Cu3RhO6 in R3 by r2SCAN meta-GGA → ∂E_g/∂p 4.4 meV/GPa, calculated hydrostatic deformation potential of the gap (dE_g/dlnV) -0.92 eV, calculated change in the smallest direct energy gap per unit volumetric strain -0.59 eV, volume dependence of the magnetic moment, ∂ln m/∂ln V 0.07, modulus of hydrostatic compression 209 GPa